DFT results

Calculations on CaMgW2O8 (P21/c) with PBE0 yield a ΔHf of -2.52 eV per atom.